Computed values

Calculations on CdHgMg2Se4 [Pm, #6] (biaxially strained by +0.5% in the (100) plane) with r²SCAN yield a strain-induced change in total energy of 0.276 meV atom⁻¹ and an average in-plane stress (tensile positive) of 0.302 GPa.